Simulation summary

According to r2SCAN+U, tetragonal Sr2AgFeO6 (space group I4/m) has a mass density of 5.92 g/cm^3 and a density of states at the Fermi energy of 0.204 per eV per atom.

At the r2SCAN+rVV10 level, Nd3CNCl2 (space group Cm) shows a mass density of 5.71 g/cm^3.

According to r2SCAN+rVV10, tetragonal VNi2Be3Si (space group P4/nmm) has a mass density of 5.35 g/cm^3, a ΔE vs. competing phases of 96 meV/atom, an E_coh of 4.81 eV atom⁻¹ and a density of states at the Fermi energy of 0.35 per eV per atom.

At the PBEsol level, B19′ TiPd shows a mass density of 8.49 g/cm^3 and a density of states at the Fermi energy of 1.04 per eV per atom.

At the r²SCAN level, monoclinic Mn4WS8 (space group Cm) shows a mass density of 4.25 g/cm^3, a ΔE vs. competing phases of 125 meV/atom and an E_coh of 4.21 eV atom⁻¹.

At the r2SCAN+U level, monoclinic Cs3Cr2F12 (space group Cm) shows a mass density of 3.43 g/cm^3, a ΔE vs. competing phases of 18 meV/atom and a density of states at the Fermi energy of 0.61 per eV per atom.

According to r²SCAN, orthorhombic YPtSi (space group Imm2) has a mass density of 9.16 g/cm^3, an E_coh of 6.09 eV atom⁻¹ and a density of states at the Fermi energy of 0.598 per eV per atom.

At the rev-vdW-DF2 level, trigonal Li2Ba2LaN3 (space group P3m1) shows a mass density of 4.87 g/cm^3 and a density of states at the Fermi energy of 0.354 per eV per atom.

According to PBE, tetragonal silver metaphosphate (AgPO3) (space group P4122) has a mass density of 2.41 g/cm^3, a ΔE vs. competing phases of 18 meV/atom and an E_coh of 4.59 eV atom⁻¹.

According to r²SCAN, orthorhombic Ca3In2P4 (space group Pnnm) has a mass density of 3.64 g/cm^3, a ΔE vs. competing phases of -11 meV/atom and an E_coh of 3.75 eV atom⁻¹.

At the r2SCAN+rVV10 level, Cs2KP7 (space group Cm) shows a mass density of 2.65 g/cm^3, a ΔE vs. competing phases of 55 meV/atom and an E_coh of 3.21 eV atom⁻¹.

At the r²SCAN level, AuMo3SeI5 (space group P-1) (no spin) shows a mass density of 5.37 g/cm^3 and an E_coh of 3.34 eV atom⁻¹.

According to r²SCAN, orthorhombic CaMnSi (space group Pnma) has a mass density of 3.35 g/cm^3, a ΔE vs. competing phases of 47 meV/atom and an E_coh of 3.80 eV atom⁻¹.

According to r2SCAN+U, triclinic Fe2MoO5(OH) (space group P1) has a mass density of 4.16 g/cm^3 and a ΔE vs. competing phases of 80 meV/atom.

At the r2SCAN+rVV10 level, orthorhombic Ba2ZnP2 (space group Ibam) shows a mass density of 4.73 g/cm^3, a ΔE vs. competing phases of -46 meV/atom and an E_coh of 3.76 eV atom⁻¹.

At the r²SCAN level, tetragonal CsF2 (space group I4/mmm) shows a mass density of 4.10 g/cm^3, a ΔE vs. competing phases of -49 meV/atom and an E_coh of 2.86 eV atom⁻¹.